Calculated properties

* intermetallic TaCoW2 [F-43m, No. 216]: PBEsol (remark: not the ground state) density of states within about 0.4 eV of the Fermi energy 0.783 states/eV per atom, spin polarisation near the Fermi level -0.92 %, largest local magnetic moment (spin contribution) 1.320 μ_B
* Pt8In2As [P4/mmm]: r2SCAN density of states within about 0.4 eV of the Fermi energy 0.444 states/eV per atom
* intermetallic Be4CuZn [F-43m, No. 216]: PBE density of states within about 0.4 eV of the Fermi energy 0.166 states/eV per atom
* SrCaCu3O5 [Imm2]: RPBE (remark: doubtful) density of states within about 0.4 eV of the Fermi energy 0.488 states/eV per atom
* Cu (copper) [Fm-3m, No. 225]: r2SCAN density of states within about 0.4 eV of the Fermi energy 0.283 states/eV per atom
* In2NP [P3m1, No. 156], N_i⁰, cell size N_atoms = 36: PBEsol density of states within about 0.4 eV of the Fermi energy 0.229 states/eV per atom
* intermetallic Ru3Ga4 [P-1, No. 2], Al_Ga (6-fold site), -0.5% (100) epitaxial strain, dopant fraction 1/20: r2SCAN density of states within about 0.4 eV of the Fermi energy 0.669 states/eV per atom
* IrPtNi2Si4 (iridium platinum nickel silicide) [Pm, No. 6], V_Ni⁰ (site 1 of 2), cell size N_atoms = 32: r2SCAN density of states within about 0.4 eV of the Fermi energy 0.254 states/eV per atom
* ThNi2Ge2 (thorium nickel germanide) [I4/mmm, No. 139], Sb_Ge, doped with 10% antimony, biaxially strained by +0.75% in the ordered crystal's own (001) plane: r2SCAN density of states within about 0.4 eV of the Fermi energy 0.547 states/eV per atom
* NiCo2Ge2 (nickel cobalt germanide) [P3m1, No. 156], V_Co⁰ (next to 3 Co, 6 Ge and 2 Ni), cell size N_atoms = 30: optB88-vdW density of states within about 0.4 eV of the Fermi energy 0.861 states/eV per atom
* intermetallic Ti2Ga [P6_3/mmc, No. 194], V_Ti⁰ (11-fold site), cell size N_atoms = 36: LDA density of states within about 0.4 eV of the Fermi energy 1.101 states/eV per atom
* Na5C3N6 [Im-3m, No. 229], O_C, 1 in every 6 substituted: r2SCAN (remark: doubtful) density of states within about 0.4 eV of the Fermi energy 0.326 states/eV per atom
* RuCoPd2Si8 (ruthenium cobalt palladium silicide) [P2/m, No. 10]: r2SCAN density of states within about 0.4 eV of the Fermi energy 0.251 states/eV per atom
* ZrSnTe4 (zirconium tin telluride) [C2/m, No. 12]: LDA density of states within about 0.4 eV of the Fermi energy 0.513 states/eV per atom
* TaMo7N8 [P3m1], neutral N vacancy (site 4 of 4), 32-atom cell: PBE density of states within about 0.4 eV of the Fermi energy 0.454 states/eV per atom
* ordered Pb2Sn0.5Ge0.5 [P4/mmm, No. 123]: r2SCAN density of states within about 0.4 eV of the Fermi energy 0.407 states/eV per atom